{"compound": "pristine Co(0001) compared to a-SiO₂ with a surface OH density of 4.1 per nm²", "system": "initial uptake of dicarbonyl(cyclopentadienyl)(ethyl)ruthenium with no inhibitor, precursor at 10 Pa", "method": "transition-state theory on rev-vdW-DF2//r²SCAN+rVV10 (no better than guessing on published processes)", "remark": "this method missed its lab check on sticking probabilities; first steps on ideal surfaces, not a film's selectivity; one patch of a glass that a learned potential made; the slab has a lower form; this approach missed its lab check on selectivity; uptake on Co(0001) may be too high; uptake on SiO2 is rough", "log10 of the uptake rate ratio of Co(0001) to SiO₂ at 150 °C": 6.7, "log10 of the uptake rate ratio of Co(0001) to SiO₂ at 250 °C": 6.4, "log10 of the uptake rate ratio of Co(0001) to SiO₂ at 350 °C": 6.2}